Computed values

LDA predicts that the (110) orthorhombic AlYSi surface (Cmcm, orthorhombic) (3.7 Å film) has a workfunction of 3.41 eV. In the lab, EuB6 (Pm-3m) shows a work function of 4.9 eV (probably apparent work function, thermionic emission). PBEsol predicts that the (110) cubic EuB6 surface (Pm-3m, cubic) (8.8 Å film) has a workfunction of 5.03 eV. PBE predicts that the (110) cubic Ag2LiGe surface (Fm-3m, cubic) (4.5 Å film) has a workfunction of 3.86 eV. PBE gives the (100) rhombohedral Hf5C2N3 surface (R-3m, rhombohedral) (5.6 Å film) a workfunction of 4.89 eV. WC gives the (10-10) surface of Hf2ZrC3 (P-3m1) (5.7 Å film) a workfunction of 3.75 eV. vdW-DF predicts that the (100) orthorhombic PdTiSi2 surface (Pmn2_1, orthorhombic) (3.9 Å film) has a workfunction of 4.35 eV. PBEsol gives the (001) orthorhombic YbSi surface (Cmcm, orthorhombic) (9.6 Å film) a workfunction of 3.53 eV. LDA gives the (10-10) surface of TiCrP (P-62m) (16.5 Å film) (remark: doubtful) a workfunction of 4.10 eV. PBE predicts that Nb substituting for Mo (Nb_Mo) in a sheet of MoSe2 (14.3% Nb) has a workfunction of 5.41 eV. PBEsol gives a (110) thin film of SiO2 (about 9 Å thick, with S for the outermost O) a workfunction of 4.04 eV. revPBE gives the (11-20) hexagonal SnPt surface (6.2 Å film) a workfunction of 4.44 eV. PBE gives the (100) surface of IrCuAl4 (I422) (6.1 Å film) a workfunction of 4.33 eV.